First-principles data

WO3 (space group Im-3, cubic) by HSE03 → calculated largest energy gap near the Fermi level 1.168 eV, calculated HOMO-LUMO gap 1.168 eV [expt.: WO3 (P21/c): band gap = 2.7 eV]
Si2GeO6 (space group C2, monoclinic), substitutional nitrogen on the oxygen site (N_O) (site 1 of 3), N doping level: 16.7% by PBEsol → calculated largest energy gap near the Fermi level 2.894 eV, calculated HOMO-LUMO gap 0.637 eV